DFT results

CaWSbO6 (C2/c, monoclinic) by r2SCAN+U => largest sphere-integrated spin magnetic moment 0.43 μ_B
AgCu2O2(SO4)2 (C2/m, monoclinic) by r2SCAN + spin-orbit coupling => magnetic anisotropy constant K 0.010 MJ/m³, magnetic anisotropy energy (MAE) 0.0057 meV per magnetic atom, spin-only magnetisation 0.07 T
Cs2NpBr4Cl2 (C2/m, monoclinic) by r2SCAN+rVV10 => E_above_hull 7 meV per atom, E_coh 3.75 eV per atom, mass density 4.72 g/cm^3, E_form (SOC) -2.082 eV per atom
PbS3O10 (Pbcn, orthorhombic) by r2SCAN shifted to the HSE06 gap => photon energy at which the direct absorption coefficient reaches 1 μm⁻¹ 6.78 eV, calculated optical absorption onset relative to E_g 0.06 eV, photon energy at which the direct absorption coefficient reaches 10 μm⁻¹ 7.02 eV, coefficient of direct absorption for 589 nm light 0.00 per μm, ideal solar conversion efficiency of a 0.5 micron thick PV cell without phonon-assisted absorption 0.0 %
Na3Cd2IrO6 (C2/m) by r2SCAN meta-GGA => fractional change in magnetic moment per fractional change in volume 0.08, B 90.2 GPa
Ag5SF2 (Cm, monoclinic) by r2SCAN meta-GGA => ΔE_f -0.60 eV per atom
ScZrTaO6 (P42nm) by r2SCAN meta-GGA => atomisation energy per atom including spin-orbit effects 7.32 eV per atom
Ag3Bi3InSe8 (R-3m) by r2SCAN+rVV10 => interband contribution to ε_2 at 3 eV 24, interband contribution to ε_2 at 5 eV 4.3
cobalt dioxide (CoO2) (Pnma, orthorhombic) by r2SCAN+U => E_above_hull 180 meV per atom, mass density 5.26 g/cm^3
Sn4Bi (R-3m) by r2SCAN+rVV10 => interband contribution to ε_2 at 0.5 eV 123, interband contribution to ε_2 at 0.75 eV 68, interband contribution to ε_2 at 1 eV 46, interband contribution to ε_2 at 1.25 eV 35, interband contribution to ε_2 at 1.5 eV 32, interband contribution to ε_2 at 2 eV 27
C32H34Cl4O6W2 (P-1) by r2SCAN+rVV10 shifted to the HSE06 gap => refractive index at 589 nm nearly normal to the bc plane 1.82, n(589 nm) at 43° from c 1.92, refractive index at 589 nm in a direction 41° from the b axis 2.24
potassium erbium neptunium sulfide (K3Er3NpS8) (R-3m, rhombohedral) by r2SCAN+rVV10 shifted to the HSE06 gap => n_o(589 nm) 2.22, refractive index along the c axis at 589 nm 2.05